HSE06 hybrid DFT predicts that an adatom of Sb on free-standing monolayer 1T-SnS2 (remark: a further charge may be stable) has a lowest-energy charge state for a mid-gap Fermi level of 1 e, a most positive thermodynamically stable charge of 2 e and a lowest accessible stable charge state q of 0.00 e.
GGA-PBEsol gives a single Rh adatom at an Ge-substituted B-type step of Rh(111), with every second edge atom replaced by Ge (remark: the same calculation in r2SCAN+rVV10 missed its lab check on barriers; the adatom is metastable, as it's lower once it enters or rearranges the surface; the added element's arrangement is assumed) an activation energy for adatom hopping on the upper terrace of 0.194 eV, an activation energy for adatom hopping along the foot of the step of 0.760 eV, an activation energy for hopping down over the step edge, starting at the upper edge of 0.610 eV, an Ehrlich-Schwoebel (ES) barrier, hopping mechanism, as descent saddle minus terrace saddle of 0.211 eV, an energy barrier for an adatom at the upper step edge to descend by exchange with a step-edge atom of 0.043 eV and an excess energy of the exchange-descent transition state over the terrace-diffusion transition state of -0.356 eV.
HSE06-D3(BJ)//r2SCAN+rVV10 gives a neutral In atom on Ga's site in H-terminated GaN(0001) (H on three top atoms in four, 1.05 nm² cell) (remark: r2SCAN+rVV10 missed its lab check) a segregation energy from the fifth atomic layer to the top atomic layer (a covered site) (negative if favourable) of -0.41 eV, a segregation energy from the fifth atomic layer to the top atomic layer (a threefold site) (negative if favourable) of -0.15 eV and an E_seg (atomic layer 5 → 3, negative if favorable) of 0.02 eV.
CCSD(T)//ωB97X-D3(BJ) gives electron-impact ion-pair formation from gas-phase InF2Cl giving InF2⁺ and Cl⁻ (remark: not checked against measurements) a 0 K thermochemical threshold energy of 9.10 eV.